Simulation summary

Al2NP (R3m), (11-20) surface, 6.9 Å film
functional: PW91
electron affinity: 3.81 eV

InGa₃N₄ (Cm, No. 8), (010)-oriented surface, film thickness 6.5 Å
functional: HSE06@PBE
electron affinity: 4.09 eV

ScBiSSeTe, two-dimensional structure
functional: DFT-LDA
remark: doubtful
electron affinity: 5.21 eV

Cd₅SeTe₄ (R3m, No. 160), (112̄0)-oriented surface, film thickness 6.9 Å
functional: GGA-PBE
electron affinity: 3.92 eV

beta-Si₃N₄, (0001)-oriented surface, film thickness 7.3 Å
functional: PBE+D3(BJ)
electron affinity: 3.95 eV
observed: Si3N4 (amorphous): electron affinity = 2 eV

HfSnS₃Se (Cm, No. 8), two-dimensional structure, 1-layer-thick film
functional: GGA-PBE
remark: doubtful
electron affinity: 6.36 eV

SiSn (R3̄m, No. 166), (112̄0)-oriented surface, H-passivated thin film, t = 6.4 Å
functional: PW91
electron affinity: 3.49 eV

lonsdaleite Ge, (112̄0)-oriented surface, H-passivated thin film, t = 8.1 Å
functional: SCAN
electron affinity: 3.32 eV